Simulation summary

[r²SCAN] grain-boundary In in fcc Cu (Σ17 symmetric tilt, (410) plane, [001] axis), substitutional at a Cu site 2.2 Å from the GB plane, one solute per 0.79 nm² (remark: this method missed its lab check): impurity segregation energy with respect to the substitutional position in bulk Cu (negative = attractive) = -0.28 eV